Calculated properties

A 2D slab of ordered NiSe₁.₅S₀.₅ in C2/m (1-layer slab) was studied in r2SCAN+rVV10 (remark: doubtful: the gap is so narrow that the bands may be crossed or inverted), where its theoretical E_g (direct) equals 0.266 eV.

The (100) face of Cr₃Rh₄ in I4/mmm (6.6 Å thick film) was studied in r2SCAN+rVV10 (remark: doubtful: it includes the strain energy of another functional's geometry), where its surface energy γ equals 2.50 J/m^2.

A neutral Ti vacancy (next to 4 Co, 4 Ru and 6 Ti) in Ti3MoRuCo in P4mm (24-atom cell) was studied in DFT-r2SCAN, where its average outward breathing displacement of the defect's nearest neighbours equals -0.010 Å and its largest displacement magnitude among host-lattice atoms equals 0.237 Å.

Within DFT-HSE06, the (110) face of Ru₅ScV₄ in P4/mmm (8.5 Å thick film) is found to have a theoretical band-gap energy of 0.00 eV.

A neutral Ti vacancy (site 2 of 4) in ZrTi7N8 in Cmmm (32-atom cell) was studied in N12, where its density of states N(E) averaged over approximately E_F ± 0.4 eV equals 0.404 states/eV per atom.

The (100) face of Ag₂Cl₃Na in I4/mmm (9.7 Å thick film) was studied in DFT-PBEsol, where its surface energy γ equals 0.35 J/m^2.

Within DFT-r2SCAN, Nb substituting for Hf in HfZrN2 in Pmmn (1 in 8) is found to have a density of states N(E) averaged over approximately E_F ± 0.4 eV of 0.260 states/eV per atom.

Within DFT (LDA), the (112̄0) face of Br₃Cs in R3̄m (6.4 Å thick film) is found to have an ionization energy of 6.88 eV.